Calculated properties

Compound & System & Method & Remark & Result \\
\hline
W (110), bare & reaction [C4H10Si]H* + Hf(NMe2)4 → [C4H10Si]Hf(NMe2)3* + HNMe2 (Hf(NMe2)4 = tetrakis(dimethylamido)hafnium) at a full inhibitor layer of butylsilane (bound by SiH3(nBu) → SiC4H11* + ½ H2; 4.7 per nm²), cell footprint 1.48 nm², gas pressure set to 10 Pa & transition-state theory on optB88-vdW//r²SCAN+rVV10 & not checked against measurements; from a constrained structure, not a true saddle; with estimated vibrations & log10(k/s⁻¹) from the adsorbed state at 250 °C -39.4 \\
a-HfO2 (F coverage: 6.7 nm⁻²) & reaction [C4H9S]* + Ru(tmm)(CO)3 → [C4H9S]Ru(tmm)(CO)2* + CO (Ru(tmm)(CO)3 = tricarbonyl(trimethylenemethane)ruthenium) at a full inhibitor layer of butanethiol (bound by BuSH + F* → C4H9S* + HF; 4.2 per nm²), less one molecule per cell,, cell footprint 1.19 nm², gas pressure set to 10 Pa & transition-state theory on rev-vdW-DF2//r²SCAN+rVV10 & not checked against measurements; an unconfirmed saddle; one patch of a glass that a learned potential made; the slab has a lower form; with estimated vibrations & log10(k/s⁻¹) from the adsorbed state at 250 °C -6.0 \\
Co (0001), bare & reaction Ru(acac)2(CO)2 → Ru(acac)(CO)2* + acac* (Ru(acac)2(CO)2 = bis(acetylacetonato)dicarbonylruthenium), cell footprint 1.47 nm², gas pressure set to 10 Pa & transition-state theory on optB88-vdW//r²SCAN+rVV10 & r2SCAN+rVV10 missed its lab check on sticking probabilities; a higher saddle may lie on the way; crowded by its periodic images; the adsorbed molecule has a nearly broken bond & log10(k/s⁻¹) from the adsorbed state at 250 °C 6.1 \\
bare Mo(110) & reaction [C4H9S]* + InCp → C5H5* + [C4H9S]In (InCp = (cyclopentadienyl)indium) at a full inhibitor layer of butanethiol (bound by BuSH → C4H9S* + ½ H2; 5.9 per nm²), less one molecule per cell,, 1.54 nm² cell, gas at 10 Pa & transition-state theory on optB88-vdW//r²SCAN+rVV10 & not checked against measurements; from a constrained structure, not a true saddle; with estimated vibrations & log10(k/s⁻¹) from the adsorbed state at 250 °C 6.6 \\
Ru (0001), bare & reaction RuO4 → RuO3* + O* at a full inhibitor layer of butanoic acid (bound by nPrCOOH → C4H7O2* + ½ H2; 6.3 per nm²), cell footprint 1.57 nm², gas pressure set to 10 Pa & transition-state theory on optB88-vdW//r²SCAN+rVV10 & not checked against measurements; from a constrained structure, not a true saddle; the adsorbed precursor is ionized, so this holds only at about one per cell; the inhibitors move aside, over an unknown barrier; the rate leaves out the wait in a deeper state, so may be far too fast; the top may be a constrained point on the way into the layer; with estimated vibrations & log10(k/s⁻¹) from the adsorbed state at 250 °C -13.2 \\
amorphous Si3N4 with 4.3 NH2 and 4.3 NH per nm² & reaction [C6H5O]* + MoCl5 → Cl* + [C6H5O]MoCl4 at a full inhibitor layer of phenol (bound by phenol → C6H5O* + H*; 1.7 per nm²), less one molecule per cell,, 1.16 nm² cell, gas at 10 Pa & transition-state theory on rev-vdW-DF2//r²SCAN+rVV10 & not checked against measurements; from a constrained structure, not a true saddle; its edge-sharing tetrahedra may be unusually reactive; its electronic state is in doubt; one patch of a glass that a learned potential made; the slab has a lower form; with estimated vibrations & log10(k/s⁻¹) from the adsorbed state at 400 °C -3.8 \\
methylated a-SiO2 representing SiOCH, with surface densities of 2.8 nm⁻² for Si-CH3 and 1.4 nm⁻² for OH & reaction O-H* + Ru(EtCp)(dmpd) → O-Ru(EtCp)* + Hdmpd (Ru(EtCp)(dmpd) = (2,4-dimethylpentadienyl)(ethylcyclopentadienyl)ruthenium) at a full inhibitor layer of bis(dimethylamino)dimethylsilane (bound by SiMe2(NMe2)2 + H* → SiC4H12N* + C2H7N; 0.7 per nm²), cell footprint 1.45 nm², gas pressure set to 10 Pa & transition-state theory on r²SCAN+rVV10 & not checked against measurements; a spectator ligand has slipped on or left its metal; from a constrained structure, not a true saddle; one patch of a glass that a learned potential made; the slab may have a lower form; the top may be a constrained point on the way into the layer; with estimated vibrations & log10(k/s⁻¹) from the adsorbed state at 250 °C -3.4; log10 of the rate constant of the reverse reaction in s⁻¹ at 250 °C 5.7 \\
a-MoO3 with 4.1 OH/nm² (Mo native oxide model) & reaction [C2H3O2]* + Ru(tmm)(CO)3 → [C2H3O2]Ru(tmm)(CO)2* + CO (Ru(tmm)(CO)3 = tricarbonyl(trimethylenemethane)ruthenium) at a full inhibitor layer of acetic acid (bound by AcOH + OH* → C2H3O2* + H2O; 4.1 per nm²), cell footprint 1.46 nm², gas pressure set to 10 Pa & transition-state theory on rev-vdW-DF2//r²SCAN+rVV10 & not checked against measurements; a structure isn't fully relaxed; from a constrained structure, not a true saddle; one patch of a glass that a learned potential made; the reference layer relaxed to a lower form; with estimated vibrations & log10(k/s⁻¹) from the adsorbed state at 250 °C -3.4 \\
a-Al2O3 with an OH site density of 7.2 sites/nm² & reaction O-H* + HfCl4 → O-HfCl3* + HCl at a full inhibitor layer of bis(dimethylamino)dimethylsilane (bound by SiMe2(NMe2)2 + H* → SiC4H12N* + C2H7N; 1.8 per nm²), cell footprint 1.11 nm², gas pressure set to 10 Pa & transition-state theory on rev-vdW-DF2//r²SCAN+rVV10 & not checked against measurements; a lower path may exist; from a constrained structure, not a true saddle; one patch of a glass that a learned potential made; the slab has a lower form; the top may be a constrained point on the way into the layer; with estimated vibrations & log10(k/s⁻¹) from the adsorbed state at 250 °C 4.0 \\
Ge(100) (2×1) reconstructed surface with every dimer atom capped by one H & reaction Ge-H* + HfCl4 → Ge-HfCl3* + HCl, cell footprint 1.28 nm², gas pressure set to 10 Pa & transition-state theory on optB88-vdW//r²SCAN+rVV10 & r2SCAN+rVV10 missed its lab check on sticking probabilities; with estimated vibrations & log10(k/s⁻¹) from the adsorbed state at 250 °C -0.7 \\
pristine TiN(100) & reaction Ru(cymene)(chd) → Ru(chd)* + cymene* (Ru(cymene)(chd) = (1,3-cyclohexadiene)(p-cymene)ruthenium) at a full inhibitor layer of aniline (bound by aniline → C6H6N* + ½ H2; 4.5 per nm²), less one molecule per cell,, cell footprint 1.78 nm², gas pressure set to 10 Pa & transition-state theory on rev-vdW-DF2//r²SCAN+rVV10 & not checked against measurements; from a constrained structure, not a true saddle; its electronic state is in doubt; the inhibitors move aside, over an unknown barrier; with estimated vibrations & log10(k/s⁻¹) from the adsorbed state at 250 °C -40.8 \\
hydroxylated monoclinic ZrO2(-111), with 4.5 bridging OH per nm², carrying the product of Ru(chd)(CO)3 → Ru(chd)(CO)2* + CO & reaction Ru(chd)(CO)2* + H2 → RuH(CO)2(chd·H)*, cell footprint 1.33 nm², gas pressure set to 10 Pa & transition-state theory on HSE06-D3(BJ)//r²SCAN+rVV10 & not checked against measurements; other bonds change too; the adsorbed and transition states count from slightly different forms of the surface; the reference surface relaxed to a lower form; the saddle may be that of another motion; with estimated vibrations & log10(k/s⁻¹) from the adsorbed state at 250 °C 4.1 \\
wurtzite CoO(0001) with 5.7 bridging OH per nm² (a model of cobalt's native oxide), carrying the product of MoOF4 → MoOF3* + F* & reaction MoOF3* + H2 → MoHF3(OH)*, cell footprint 1.40 nm², gas pressure set to 10 Pa & transition-state theory on optB88-vdW//r²SCAN+rVV10 & not checked against measurements; the precursor's own reaction is doubtful; this method nearly closes the oxide's gap; with estimated vibrations & log10(k/s⁻¹) from the adsorbed state at 250 °C -3.6 \\
Cu (111), bare & reaction HfCp(OMe)3 → Hf(C5H5)(OMe)2* + OMe* (HfCp(OMe)3 = (cyclopentadienyl)trimethoxohafnium) at a full inhibitor layer of aniline (bound by aniline → C6H6N* + ½ H2; 5.4 per nm²), cell footprint 1.48 nm², gas pressure set to 10 Pa & transition-state theory on rev-vdW-DF2//r²SCAN+rVV10 & not checked against measurements; a structure isn't fully relaxed; a surface atom is drawn up, over an unknown barrier; from a constrained structure, not a true saddle; with estimated vibrations & log10(k/s⁻¹) from the adsorbed state at 250 °C -19.3 \\
bare TiSi2(001) in the C54 phase & reaction C5H13O2Si* + H2O → C5H14O3Si + H* at a full inhibitor layer of trimethoxy(propyl)silane (bound by Si(nPr)(OMe)3 → SiC5H13O2* + CH3O*; 1.3 per nm²), cell footprint 1.57 nm², gas pressure set to 10 Pa & transition-state theory on rev-vdW-DF2//r²SCAN+rVV10 & r2SCAN+rVV10 missed its lab check on layers' densities and losses; a higher saddle may lie on the way; other bonds change too; the slab has a lower form; with estimated vibrations & log10(k/s⁻¹) from the adsorbed state at 250 °C 5.6 \\
NiSi(010) (bare, space group Pnma, shortest axis b) & reaction Hf(NEtMe)4 → Hf(NEtMe)3* + NEtMe* (with further changes of bonds; Hf(NEtMe)4 = tetrakis(ethylmethylamido)hafnium), cell footprint 2.26 nm², gas pressure set to 10 Pa & transition-state theory on rev-vdW-DF2//r²SCAN+rVV10 & this method missed its lab check on sticking probabilities; other bonds change too; the saddle may be that of another motion; the slab has a lower form; with estimated vibrations & log10(k/s⁻¹) from the adsorbed state at 250 °C 1.3 \\